r2SCAN predicts that HfO2 (Pmn21, #31) has a magnetic moment of 0.00 μB/atom.
r2SCAN predicts that the (102) surface of ZnAl2SnN4 (I-4) has a surface energy of 2.16 J/m2.
PBEsol predicts that Ca3InO4 (Pm-3m, #221) has a volume of 13.9 Å³/atom.
a learned potential, quasi-harmonic to first order, on a structure that the potential relaxed and DFT didn't predicts that Li2O2 (C2/m, #12) has a mean linear thermal expansion at 300 K by a learned potential of 18.8 10⁻⁶/K, a mean Grüneisen parameter at 300 K by a learned potential of 1.11 and a thermal pressure coefficient at 300 K by a learned potential of 3.76 MPa/K.
r2SCAN gives NaGeSi2As3 (P63) a static dielectric constant of 20.0.
HSE06 predicts that La2Y5Ac4ScO18 (P21/c, #14) has a calculated least direct gap of 6.13 eV.
r²SCAN+rVV10 gives Ba3LaSb3 (R3c, #161) a density of 5.63 g/cm³, an energy above competing phases of -35 meV/atom and a cohesive energy of 4.14 eV/atom.
Meep, on r²SCAN with the gap of HSE06 gives MgAu2O4 (P21/c, #14) a wire-grid extinction ratio at 193 nm of 40.4 dB and a wire-grid transmittance at 193 nm of 27 %.
r²SCAN+rVV10 predicts that ordered In0.25Al0.75As (R3m, #160) has a shear modulus of 40 GPa and a Young's modulus of 100 GPa.
r²SCAN+rVV10 predicts that BaPr2Cu2 (Cmmm, #65) has a density of 5.94 g/cm³, an energy above competing phases of 94 meV/atom and a states at Fermi level of 1.00 per eV per atom.
Boltzmann equation in r²SCAN gives Nd2BeO4 (P21/c) (temperature: 300) a mean lattice thermal conductivity in r2SCAN at 300 K of 3.57 W/(m K), a ratio of the best direction's lattice thermal conductivity to the worst's at 300 K by the Boltzmann equation in r2SCAN of 1.52, a mean width of the phonons, as a share of their frequency, in r2SCAN at 300 K of 2.5 % and a share of the lattice thermal conductivity that is tunnelling between modes at 300 K by the Boltzmann equation in r2SCAN of 13.49 %.
r²SCAN+rVV10 predicts that PbSe4 (P212121) has a formation energy of -0.23 eV/atom.
HSE06 predicts that Te2O5 (P21, #4) (temperature: 300) has a lattice thermal conductivity in its best direction at 300 K by the Boltzmann equation in HSE06 of 8.13 W/(m K), a mean lattice thermal conductivity with one isotope of each element at 300 K by the Boltzmann equation in HSE06 of 5.89 W/(m K), a share of the heat-carrying phonons' scattering that is by four-phonon collisions at 300 K by the Boltzmann equation in HSE06 of 11.9 %, a free path beyond which half of the heat is carried at 300 K by the Boltzmann equation in HSE06 of 36.6 nm, a lattice thermal conductivity along a at 300 K by the Boltzmann equation in HSE06 of 6.76 W/(m K) and a lattice thermal conductivity along b at 300 K by the Boltzmann equation in HSE06 of 8.13 W/(m K).
HSE06 gives ordered Na0.5Li0.5CuSn2Te2Se (P3m1, #156) a magnetic moment of 0.00 μB/atom.
r2SCAN gives ordered Rb0.125K0.875TaO3 (Pm-3m, #221) a density of 7.12 g/cm³, an energy above competing phases of 3 meV/atom and a cohesive energy of 6.38 eV/atom.
revTPSS gives ordered Ga0.2Al0.8 (P-3m1, #164) a formation energy of -0.01 eV/atom.
r2SCAN gives Mg5Re2H12 (R-3m, #166) a bulk modulus of 67 GPa.
r²SCAN0 predicts that Hf2ZrO6 (I4/m, #87) (remark: without LO-TO splitting) has a highest zone-center phonon of 783 cm-1.
G0W0 with spin-orbit coupling predicts that PbTiO3 (Cmcm, #63) has a calculated band gap of 3.41 eV.
Boltzmann equation in PET-OMat, on a structure that the potential relaxed and DFT didn't, with Yb's mass set to 40 gives YbBe2P2 (P-3m1, #164) (temperature: 300, grain: 50, mass of: Yb, mass: 40.0) a share of the lattice thermal conductivity that is tunnelling between modes at 300 K by the Boltzmann equation in a learned potential, with one element's mass changed of 0.98 %, a share of the heat-carrying phonons' scattering that is by four-phonon collisions at 300 K by the Boltzmann equation in a learned potential, with one element's mass changed of 8.3 %, a free path beyond which half of the heat is carried at 300 K by the Boltzmann equation in a learned potential, with one element's mass changed of 41.5 nm, a lattice thermal conductivity along a at 300 K by the Boltzmann equation in a learned potential, with one element's mass changed of 27.00 W/(m K), a lattice thermal conductivity along b at 300 K by the Boltzmann equation in a learned potential, with one element's mass changed of 27.00 W/(m K) and a lattice thermal conductivity along c at 300 K by the Boltzmann equation in a learned potential, with one element's mass changed of 17.01 W/(m K).
DD-r²SCANH with spin-orbit coupling gives LaCuO2 (P63/mmc, #194) an excess of the least direct gap over the band gap by DD-r2SCANH of 0.09 eV.
r2SCAN predicts that the (001) surface of GdMnNiCu3 (Amm2) has a surface energy of 1.52 J/m2.
r2SCAN predicts that LiPtRhO4 (Imma, #74) has a magnetic moment of 0.00 μB/atom.
r2SCAN predicts that Nd2SnS4 (I-42d, #122) (remark: 4f levels left out) has a calculated least direct gap of 2.16 eV.